Simulation summary

When Fe substituting for Co (site 2 of 4) in Zr3Co8In [P3m1] (1 in 24) is calculated with N12 (remark: doubtful: it includes the strain energy of another functional's geometry), the substitutional energy is 0.23 eV.
When La substituting for Y in Y2Zn2In [P4/mbm] (1 in 12) is calculated with DFT-r2SCAN, the substitutional energy is 0.36 eV.
When substitutional Pt on the Ru site (next to 6 Ru and 8 Ti) in ScTi2Ru3 [P4/mmm] (sublattice concentration 1/12) is calculated with PET-OMat-S (machine-learned potential), the substitutional energy is -0.55 eV.
When substitutional Hf on the Ti site in Ti2PS2 [R-3m] (sublattice concentration 1/14) is calculated with r2SCAN+D3(BJ), the substitutional energy is -0.49 eV.
When substitutional Sn on the Si site in CdZn3Si2O8 [Imm2] (sublattice concentration 1/4) is calculated with DFT-HSE06 (remark: doubtful: it includes the strain energy of another functional's geometry), the substitutional energy is 3.21 eV.
When substitutional Si on the Ga site (site 1 of 2) in Ga2AlAs3 [C2221] (sublattice concentration 1/8) is calculated with DFT (LDA) (remark: doubtful: it includes the strain energy of another functional's geometry), the substitutional energy is 1.28 eV.
When Al substituting for Si (site 3 of 10) in Si5C [Cm] (1 in 30) is calculated with PET-MAD-S 1.6 (machine-learned potential), the substitutional energy is -0.17 eV.
We ran DFT-r2SCAN on Al substituting for In in Pd4In3 [R-3] (1 in 12) and found that its substitutional energy is -0.60 eV.
We ran DFT-HSE06 on substitutional Ga on the Cd site (site 1 of 4) in Mg3Cd4Se2Te5 [P1] (sublattice concentration 1/8) (remark: doubtful: it includes the strain energy of another functional's geometry) and found that its substitutional energy is 1.30 eV.
When substitutional Sb on the Ge site in Ba4GeTeI2 [P2/m] (sublattice concentration 1/4) is calculated with r2SCAN+D3(BJ)+SOC (remark: doubtful: it includes the strain energy of another functional's geometry), the substitutional energy is -1.68 eV.
When substitutional Pb on the Ga site (site 1 of 2) in defect chalcopyrite MnGa2S4 (sublattice concentration 1/10) is calculated with DFT-r2SCAN, the substitutional energy is 1.93 eV.
When substitutional Fe on the Si site in SrTiSi2O7 [Cmcm] (sublattice concentration 1/8) is calculated with WC (remark: doubtful: it includes the strain energy of another functional's geometry), the substitutional energy is 5.92 eV.
We ran DFT-HSE06 on substitutional Pd on the Cu site in La5CuBi3 [P63/mcm] (sublattice concentration 1/4) and found that its substitutional energy is -1.54 eV.
We ran SCAN+rVV10 on substitutional Pd on the Pt site in BaPtGe3 [I4mm] (sublattice concentration 1/5) (remark: doubtful: it includes the strain energy of another functional's geometry) and found that its substitutional energy is 0.63 eV.
When substitutional Au on the Ag site in monoclinic Ag2CO3 (sublattice concentration 1/12) is calculated with PET-OMat-S (machine-learned potential), the substitutional energy is 0.54 eV.
We ran SevenNet-0 (machine-learned potential) on Hf substituting for Sc in ScGe2 [C2/c] (1 in 10) and found that its substitutional energy is 0.29 eV.
When substitutional Au on the Zn site in Ba2ZnAl2 [C2/m] (sublattice concentration 1/7) is calculated with r2SCAN+SOC (remark: doubtful: it includes the strain energy of another functional's geometry), the substitutional energy is -1.05 eV.
When Se substituting for B in AlB2-type TiB2 [P6/mmm] (1 in 16) is calculated with DFT-r2SCAN, the substitutional energy is 6.69 eV.
We ran rVV10 on substitutional vanadium on the Sb site (3-fold site) in stibnite Sb2S3 (sublattice concentration 1/16) and found that its substitutional energy is -0.55 eV.
We ran rVV10 on substitutional Pt on the W site (next to 6 Se) in W3MoSe3Te5 [P3m1] (sublattice concentration 1/9) (remark: doubtful) and found that its substitutional energy is 2.07 eV.
We ran DFT-r2SCAN on substitutional Pd on the Cd site in Cu2CdSiS4 [Pmn21] (sublattice concentration 1/4) and found that its substitutional energy is 1.75 eV.
When substitutional Sn on the Ti site in geikielite (MgTiO3) (sublattice concentration 1/8) is calculated with DFT-r2SCAN, the substitutional energy is 4.98 eV.
We ran SevenNet-l3i5 (machine-learned potential) on substitutional Ag on the Zn site in ZnCdTe2 [R3m] (sublattice concentration 1/7) and found that its substitutional energy is 0.72 eV.
We ran PET-MAD-S 1.6 (machine-learned potential) on substitutional P on the Se site (site 1 of 2) in Zn5SSe2Te2 [Cm] (sublattice concentration 1/6) and found that its substitutional energy is 1.43 eV.
We ran DFT-r2SCAN on substitutional Fe on the Ir site in TiTaIr2Co4 [P4mm] (sublattice concentration 1/8) and found that its substitutional energy is -0.81 eV.
When substitutional Cu on the Pt site (site 1 of 4) in La3YPt8 [Cm] (sublattice concentration 1/24) is calculated with DFT-HSE06, the substitutional energy is 1.27 eV.
When substitutional Se on the Te site (6-fold site) in hexagonal Sb2Te [P-3m1] (sublattice concentration 1/12) is calculated with r2SCAN+D3(BJ), the substitutional energy is -0.22 eV.
When substitutional Ru on the In site in InN [F-43m] (sublattice concentration 1/16) is calculated with DFT-r2SCAN (remark: doubtful), the substitutional energy is 2.54 eV.
When substitutional Ge on the Al site in YScPt4Al2 [P-6m2] (sublattice concentration 1/8) is calculated with PET-OMat-S (machine-learned potential), the substitutional energy is 0.78 eV.
When substitutional Ge on the Sb site (site 2 of 2) in RbKSb2S4 [C2] (sublattice concentration 1/8) is calculated with DFT (LDA) (remark: doubtful: it includes the strain energy of another functional's geometry), the substitutional energy is 0.60 eV.
When substitutional Sn on the Ir site in Ba2IrO4 [I4/mmm] (sublattice concentration 1/5) is calculated with DFT (LDA) (remark: doubtful: it includes the strain energy of another functional's geometry), the substitutional energy is -2.57 eV.
We ran BLYP on S substituting for Se in BeZnSe2 [P-4m2] (1 in 16) (remark: doubtful: it includes the strain energy of another functional's geometry) and found that its substitutional energy is -0.30 eV.